{"compound": "AlCdNaF6", "space_group": "Pnma", "method": "r2SCAN", "vibrational free energy at 50 K [meV per atom]": 54, "vibrational free energy at 100 K [meV per atom]": 52, "vibrational free energy at 200 K [meV per atom]": 41, "vibrational free energy at 298 K [meV per atom]": 21, "vibrational free energy at 600 K [meV per atom]": -79, "vibrational free energy at 1000 K [meV per atom]": -269}
{"compound": "TmTl3", "space_group": "Pm-3m", "method": "r2SCAN", "vibrational free energy at 50 K [meV per atom]": 9, "vibrational free energy at 100 K [meV per atom]": -3, "vibrational free energy at 200 K [meV per atom]": -43, "vibrational free energy at 298 K [meV per atom]": -95, "vibrational free energy at 600 K [meV per atom]": -299, "vibrational free energy at 1000 K [meV per atom]": -631}